Computed values

DFT-LDA run on KAuCl4 in C2/c finished: hole effective mass (harmonic mean over directions) = 2.276 m₀
r2SCAN+D3(BJ) run on C₁₄H₉I in Pnma, orthorhombic, P = 1.5 GPa (remark: doubtful: two programs disagree under rVV10) finished: hole effective mass (harmonic mean over directions) = 2.386 m₀
DFT-LDA run on Mg2Ge2P3As in C2 finished: hole effective mass (harmonic mean over directions) = 0.239 m₀
r2SCAN meta-GGA run on ordered ZrS₀.₂Se₁.₈ in P3m1, trigonal finished: hole effective mass (harmonic mean over directions) = 0.358 m₀
DFT (PBEsol) run on Ag₂MgSiS₂Se₂ in C2, monoclinic (remark: doubtful) finished: hole effective mass (harmonic mean over directions) = 0.900 m₀
r2SCAN+D3(BJ) run on LiO2I in P42/ncm (remark: doubtful) finished: hole effective mass (harmonic mean over directions) = 0.654 m₀
DFT (PBEsol) run on CdZnSnO₄ in P2/m, monoclinic finished: hole effective mass (harmonic mean over directions) = 1.690 m₀, median of the optical transition energies = 7.173 eV
DFT (PBEsol) run on CaZrTi₂O₇ in C2, monoclinic finished: hole effective mass (harmonic mean over directions) = 1.974 m₀
DFT (PBEsol) run on Li₄Sn₂S₅O in Cm, monoclinic finished: hole effective mass (harmonic mean over directions) = 1.064 m₀, G_VRH = 14.22 GPa, modulus of elasticity (Hill average) = 37.91 GPa, Poisson's ratio (Voigt–Reuss–Hill average) = 0.333, isotropic aggregate VP = 4.262 km/s
r2SCAN meta-GGA run on CsPH in C2/m finished: hole effective mass (harmonic mean over directions) = 0.620 m₀, G_VRH = 6.06 GPa, modulus of elasticity (Hill average) = 15.51 GPa, Poisson's ratio (Voigt–Reuss–Hill average) = 0.280, isotropic aggregate VP = 2.452 km/s
LMBJ run on calcium stannate in R-3, rhombohedral (remark: doubtful) finished: hole effective mass (harmonic mean over directions) = 2.622 m₀
optB88-vdW run on C₁₀H₂₀MgO₁₂ in P-1, triclinic, P = 1 GPa (remark: doubtful) finished: hole effective mass (harmonic mean over directions) = 4.107 m₀
r2SCAN+D3(BJ) run on C₂Sb₂O₆S₂ in C2/c, monoclinic, P = 6 GPa finished: hole effective mass (harmonic mean over directions) = 0.892 m₀
DFT-LDA run on SnSeO in P3₁, trigonal, (0001) in-plane biaxial strain of +1% finished: hole effective mass (harmonic mean over directions) = 1.269 m₀
r2SCAN meta-GGA run on Au₃PTe₂S₂ in Pc, monoclinic finished: hole effective mass (harmonic mean over directions) = 0.778 m₀
DFT (PBEsol) run on Ag₃NO₃Se in R3c, rhombohedral, uniaxial strain ∥ [1-100]: +0.5% (remark: doubtful) finished: hole effective mass (harmonic mean over directions) = 1.380 m₀